| crystal | system | method | remark | net s spin on the atom (in its PAW sphere) [electrons] | net p spin on the atom (in its PAW sphere) [electrons] | net d spin on the atom (in its PAW sphere) [electrons] |
|---|---|---|---|---|---|---|
| amorphous InGaZnO$_{4}$ | Zn atom (neighbours O at 1.91, 1.93, 1.97 and 2.09 Å; nearest metal Ga at 3.06 Å; 4.44 Å from the defect) at an O vacancy holding one H (charge 0; as H on metal; the missing O was bonded to 2 Ga and 1 Zn; nearest metals Ga at 1.9 Å, Zn at 2.5 Å, Ga at 2.9 Å, Ga at 3.0 Å and In at 3.6 Å) | HSE06 on r²SCAN geometries | a learned potential made the glass; this form is never the stable one in HSE06 | 0.002 | 0.002 | 0.001 |